Formula & Symmetry & Theory & Enthalpy of mixing ΔH_mix from the I41/a end members Ag₂CdO₄ and Au₂CdO₄ [meV/atom] \\
\hline
AgAuCdO4 & P-1 & PBEsol & -4.566 \\
Ag₃AuCd₂O₈ (silver gold cadmium oxide) & P-1, No. 2 & PBEsol & -3.394 \\